First-principles data

Task: estimate the PET-OMat-S (machine-learned potential) result for rhombohedral RbGeI3 in R3m.
Answer: frequency of the lowest Γ-point optical mode (negative values denote imaginary frequencies) 13.31 cm-1

Task: estimate the DFT (PBE) result for Cd2AsCl in P3m1 ((0001) plane strained biaxially by +1.2%).
Answer: frequency of the lowest Γ-point optical mode (negative values denote imaginary frequencies) 28.64 cm-1